Mg2Zn3S5 in Imm2 by DFT (PBEsol) -> energy of formation -1.06 eV/atom
Ti2RuAl3 in P63/mmc, neutral Ti vacancy, 36-atom cell, from the pure elements by optPBE-vdW (remark: doubtful: it includes the strain energy of another functional's geometry) -> defect formation energy 2.47 eV
Ag4TeO5 in I4/m, (001) surface, 3.9 Å film by DFT (PBEsol) -> calculated band gap 0.49 eV
SrCaAg3 in Cmcm, Hf on the Ca site (Hf_{Ca}), 1/6 substitution by BEEF-vdW -> density of states within about 0.4 eV of the Fermi level 0.519 states/eV per atom